Simulation summary

## hcp Co (P63/mmc, No. 194), substitutional Ga, substitution level 1/36
PET-OMat-S (machine-learned potential) results
substitution energy E_sub: -0.4 eV

## cubic double perovskite Ba2UZnO6, U-site Os, substitution level 1/4
PBEsol results
remark: doubtful
substitution energy E_sub: 8.2 eV

## FeIr3 (Pm-3m, No. 221), Ir-site Sn, substitution level 1/24
PBEsol results
remark: doubtful
substitution energy E_sub: -0.5 eV

## CdSiP2 (I-42d, No. 122), Cd-site Ta, substitution level 1/10
r2SCAN+rVV10 results
substitution energy E_sub: 2.0 eV